First-principles data

* amorphous InGaZnO4 of low density (5.53 g/cm³), O atom (bonded to 3 In; to 3 In and 1 Zn without the defect; 2.70 Å from the defect) at an O vacancy (charge +2; the missing O was bonded to 3 In and 1 Zn; nearest metals In at 2.2 Å, In at 2.4 Å, In at 2.8 Å, In at 3.3 Å and Zn at 3.5 Å): DFT-r2SCAN (remark: such values missed their lab check; a learned potential made the glass; includes a lasting rearrangement of the glass) ¹⁷O quadrupolar coupling constant C_Q 5.37 MHz, EFG asymmetry parameter η 0.47